First-principles data

Calculations on rhombohedral FeAl15C12 (space group R3m) (double counting: fixed, bands: r2scan, kelvin: 600) with r2SCAN+DMFT at 600 K with a fixed double counting, paramagnetic yield a paramagnet's gap by DMFT of 0.0 eV, a paramagnet's largest lasting local moment along one axis by DMFT of 1.05 μB and a largest instantaneous local moment along one axis by DMFT of 1.78 μB. With r²SCAN, we obtain for hexagonal Ni3ZnAs2 (space group P6/mmm) a formation energy of -0.17 eV/atom. With r2SCAN+rVV10, we obtain for hexagonal RbBC8 (space group P-6) a net magnetic moment of 0.00 μB/atom. Calculations on rhombohedral Lu2In3P5 (space group R-3m) with r2SCAN+rVV10 yield a formation energy of -0.72 eV/atom. With r2SCAN+DMFT at 600 K with a fixed double counting, paramagnetic, we obtain for tetragonal Hf7Fe6Ge6H8 (space group I4/mmm) (double counting: fixed, bands: r2scan, kelvin: 600) a paramagnet's gap by DMFT of 0.0 eV, a paramagnet's largest lasting local moment along one axis by DMFT of 1.58 μB and a largest instantaneous local moment along one axis by DMFT of 2.21 μB. With r²SCAN, we obtain for rhombohedral MgAl2GeO6 (space group R-3) a volume of 9.0 Å³/atom. Calculations on hexagonal KCuS (space group P63/mmc) with HSE yield a calculated least direct gap of 1.73 eV. With GGA-PBEsol, we obtain for cubic RaTiF6 (space group F-43m) a volume of 17.8 Å³/atom. With r²SCAN, we obtain for tetragonal YMn2GaGe (space group I4mm) a largest atomic moment of 3.58 μB, a magnetisation of 0.00 T, a size of the spin polarisation at Fermi level of 0.00 % and a lead of parallel spins over the best other order of -112 meV per magnetic atom. With r²SCAN, we obtain for trigonal Sc2MoO6 (space group P321) a net magnetic moment of 0.00 μB/atom. With r2SCAN+U, by a search for non-collinear orders, we obtain for orthorhombic Li2MnGeO4 (space group Pmn21) a net moment with spins free to turn of 0.00 μB per formula unit. Calculations on monoclinic Bi2Sb2TeSe5 (space group Pm) with r2SCAN+rVV10 yield a density of 6.74 g/cm³, an energy above competing phases of 8 meV/atom and a cohesive energy of 3.00 eV/atom.